Computed values

N₂H₄ + F → NH₂NH + HF reaction with all species adsorbed on W(110); rev-vdW-DF2 (remark: this method missed its lab check; a lower minimum lies just before the saddle); ΔE‡ from the separately adsorbed reactants 0.80 eV
B⁻ + Cl channel of DEA to gaseous BCl; ωB97M-V//ωB97X-D3(BJ) (remark: not checked against measurements); thermodynamic energy threshold E_thr at 0 K 5.02 eV
Zn migration along the Σ5 (310)[001] symmetric tilt grain boundary in fcc Cu; RPBE (remark: the same calculation in r2SCAN missed its lab check); sum of migration energy along [001] and any defect formation energy 0.72 eV
clean Mo(110), reaction ZnEt2 → ZnEt* + Et* (ZnEt2 = diethylzinc), cell footprint 1.12 nm²; r2SCAN+rVV10 (remark: not checked against measurements); energy of the adsorbed products relative to the separated reactants -2.75 eV